DFT results

Formula	Symmetry	System	Method	Remark	Result
gas-phase dissociation ZnEt(NiPr2)⁻ → Zn(NiPr2)⁻ + C2H5	-	-	ωB97M-V//ωB97X-D3(BJ)	not checked against measurements; the ion is at best metastable	ΔE of dissociation at 0 K 1.28 eV
amorphous InGaZnO4 quenched at 270 K/ps	-	O atom (bonded to 1 In and 2 Ga; 2.92 Å from the defect) at interstitial H (charge -1; as H on metal; nearest metals Ga at 1.7 Å, In at 2.3 Å, Ga at 2.5 Å, Ga at 2.6 Å and Zn at 3.1 Å)	HSE06 on r2SCAN geometries	such values missed their lab check; a learned potential made the glass; usually not the lowest form at this charge	¹⁷O C_Q 3.54 MHz
orthorhombic copper diselenide	#58	r2SCAN structure, axes c < a < b	PBEsol + Boltzmann transport with a constant mean free path	the same calculation in r2SCAN missed its lab check	ordinary RH at 295 K (H ∥ a, low-field limit, negative if electron-like) 1.11 ×10⁻¹⁰ m³/C; ordinary RH (B ∥ b, B → 0, 295 K) 1.78 ×10⁻¹⁰ m³/C; low-field ordinary RH (295 K, H ∥ c) 3.33 ×10⁻¹⁰ m³/C; orientation-averaged normal Hall coefficient at 295 K (low field, negative for n-type conduction) 2.07 ×10⁻¹⁰ m³/C
the reaction Ru(acac)3* → Ru(acac)2* + acac* on Ru(10-11)	-	acac: acetylacetonate	harmonic transition-state theory on RPBE//rev-vdW-DF2	close to its periodic image, so may depend on the cell's size	log10(kf/s⁻¹) at 200 °C 10.1; log10(kf/s⁻¹) at 300 °C 10.7; log10(kf/s⁻¹) at 400 °C 11.1
SiF adlayer on the Si-terminated Mo3Si(110) surface	-	1.35 nm² cell	r2SCAN+rVV10//rev-vdW-DF2	not checked against measurements	average formation energy per adsorbate at a coverage of 0.7 nm⁻², relative to gas-phase HF, SiH4 and H2 -1.74 eV; average formation energy per adsorbate at a coverage of 3.0 nm⁻², relative to gas-phase HF, SiH4 and H2 -1.86 eV; average formation energy per adsorbate at a coverage of 5.9 nm⁻², relative to gas-phase HF, SiH4 and H2 -1.72 eV; average formation energy per adsorbate at a coverage of 8.9 nm⁻², relative to gas-phase HF, SiH4 and H2 -1.61 eV; average formation energy per adsorbate at a coverage of 11.8 nm⁻², relative to gas-phase HF, SiH4 and H2 -1.43 eV
silicon	-	Sc_Si, charge +1, Sc relaxed off the site	r2SCAN	rough, as its electronic state depends on the k-points; rough, as an atom is too loosely held to be harmonic; sensitive to a small gap between the defect's levels	Sc–Si stretching force constant for the nearest Si among the neighbors of Sc and of its initial site 6.3 eV/Å²; longitudinal force constant between Sc and the 2nd nearest of the Si atoms neighboring it or its starting site 5.1 eV/Å²; stretching constant k(Sc–Si) for the 3rd–4th nearest Si among atoms neighboring Sc or its starting site 5.2 eV/Å²
an isolated pair of neutral Tc and Sn atoms	-	lowest electronic state found, relative to the separate atoms	scalar-relativistic PBE0	not checked against measurements	interaction energy at a separation of 0.8 Å 598.3 eV; interaction energy at a separation of 0.9 Å 369.8 eV; interaction energy at a separation of 1 Å 238.2 eV; interaction energy at a separation of 1.1 Å 156.6 eV; interaction energy at a separation of 1.2 Å 103.5 eV; interaction energy at a separation of 1.3 Å 68.41 eV
K–Sr pair (neutral atoms, isolated)	-	lowest electronic state found, head-on collision, by centre-of-mass energy	scalar-relativistic CCSD(T)	not checked against measurements	apsis of the collision at 1000 eV 0.550 angstrom
Co–Nb pair (neutral atoms, isolated)	-	lowest electronic state found, relative to the separate atoms	scalar-relativistic LDA	not checked against measurements	interaction energy at a separation of 0.25 Å 11183.9 eV; interaction energy at a separation of 0.3 Å 7244.8 eV; interaction energy at a separation of 0.35 Å 4830.5 eV; interaction energy at a separation of 0.4 Å 3363.6 eV; interaction energy at a separation of 0.45 Å 2399.0 eV; interaction energy at a separation of 0.5 Å 1748.4 eV
β-Si3N4(0001) with 6.0 NH2 and 6.0 NH per nm²	-	etch step (*N)2(*NH)SiF + H2O(g) → (*N)2SiF(OH)···*NH2 (H2O adding across the Si-N back bond (to *NH); biaxially strained by +4%), 1.62 nm² cell	HSE06-D3(BJ)//r2SCAN+rVV10	not checked against measurements	adsorption energy E_ads before reaction (negative = exothermic) -0.40 eV; product energy relative to the separated reactants 0.54 eV
zinc-blende Ge0.5Si0.5	-	Nb_Si	DD-RSH-CAM	less sure for a partly filled d or f shell	E(0/−1) - E_VBM 0.51 eV; E_CBM - E(0/−1) 0.50 eV
amorphous SiO2 surface with an OH density of 4.1 nm⁻²	-	reaction [C2H3O2]* + Ru(chd)(CO)3 → [C2H3O2]Ru(chd)(CO)2* + CO (Ru(chd)(CO)3 = tricarbonyl(1,3-cyclohexadiene)ruthenium) at a full inhibitor layer of acetic acid (bound by AcOH + OH* → C2H3O2* + H2O; 3.4 per nm²), less one molecule per cell,, 1.45 nm² cell	r2SCAN+rVV10	not checked against measurements; from a constrained structure, not a true saddle; one patch of a glass that a learned potential made; the slab has a lower form	apparent barrier (transition state vs. separated reactants) 1.08 eV; activation energy from the adsorbed state 1.78 eV
gas-phase dissociative electron attachment e⁻ + PH2(SiMe3) → PH(SiMe3) + H⁻	-	-	PBE0-D3(BJ)//ωB97X-D3(BJ)	not checked against measurements	minimum energy thermochemically required for the reaction at 0 K 2.77 eV
H-covered 4H-SiC(000-1) with bilayer steps, apart from the reacting sites	-	reaction SiH2Cl2(g) → SiHCl2* + H* (dissociative adsorption; SiHCl2 goes to the C atom and H to the Si atom) at an atom of a step's edge and a top atom bonded to it (bare Si and bare C), 2.62 nm² cell	rev-vdW-DF2//r2SCAN+rVV10	not checked against measurements	E_ads before reaction (negative = bound) -0.43 eV; reaction energy from separated reactants to product -3.13 eV
2-atom antimony nucleus on the clean monoclinic HfO2(-111) surface	-	lowest form found, unreacted with the surface	HSE06+D3(BJ)//r2SCAN+rVV10	the same calculation in r2SCAN+rVV10 missed its lab check	Eb/n relative to isolated adatoms (positive = attractive) 0.90 eV; energy required to detach a single atom from the cluster onto the bare surface as an isolated adatom 1.80 eV; average binding energy per atom of the supported cluster, free-atom reference (positive = bound) 2.28 eV
gas-phase reaction Hf(NEtMe)4 → Hf(NHMe)(NEtMe)3 + C2H4	-	-	PBE0-D3(BJ)	not checked against measurements	one-step enthalpy of the transition state relative to the reactants at 298 K 266.6 kJ mol⁻¹; STS − S_reactants at 298 K and 1 bar, single step -13 J/(mol K)